Simulation summary

triclinic Ba4Sn2SeS7 (P1) was studied in PET-OMat-S (machine-learned potential), where its shear modulus (Hill average) equals 12.31 GPa, its Young's modulus (Hill average) equals 31.51 GPa, its Poisson's ratio (Hill average) equals 0.280, its longitudinal speed of sound in a polycrystal equals 3.148 km/s, its transverse speed of sound in a polycrystal equals 1.741 km/s and its elastic Debye temperature equals 182.2 K.
Within HISS, orthorhombic Ti6HfNb2In3 (Cmmm) is found to have a density of states within about 0.4 eV of the Fermi level of 0.649 states/eV per atom and an energy of mixing from Ti2NbIn and Ti2HfIn in the P4/mmm structure of 11.07 meV/atom.
tetragonal RhPd3 (I4/mmm) was studied in HSE12s, where its net moment equals 0.71 μB/atom.
monoclinic CuCdAlS3 (Cm) was studied in r2SCAN-L, where its mean electron mass equals 0.20 m_e.
rhombohedral ZnGa4As4S (R3m) was studied in PBEsol, where its bulk modulus equals 70 GPa.
Ag3TaSSe3 (R3m) (-2.25% biaxial strain in the (0001) plane, other dimensions held) was studied in r2SCAN, where its energy relative to the unstrained cell equals 4.588 meV/atom and its mean in-plane stress, positive in tension equals -1.165 GPa.
BaCa2SeO6 (R-3) (+2% biaxial strain in the (0001) plane) was studied in optB88-vdW, where its energy relative to the unstrained cell equals 8.047 meV/atom and its mean in-plane stress, positive in tension equals 4.170 GPa.
Zn2Sn2P3Sb (C2) was studied in SevenNet-0 (machine-learned potential), where its energy of formation equals -0.16 eV/atom.
3C-SiC (F-43m) (-0.5% biaxial strain in the (111) plane) was studied in PBEsol, where its calculated smallest direct gap equals 4.430 eV. Measurements on unstrained SiC (3C, F-43m) find a smallest direct gap of 6.0 eV (298 K).
Within r2SCAN+rVV10, trigonal In4Ga2P3As3 (P3m1) is found to have a hole mass (harmonic mean over directions) of 0.105 m_e.
rhombohedral Sc2MgO4 (R3m) was studied in PBEsol, where its energy of formation equals -3.27 eV/atom.
Within PBEsol+D4, trigonal Rb6OTe2 (P-3m1) (remark: without LO-TO splitting) is found to have a top optical phonon of 264 cm-1.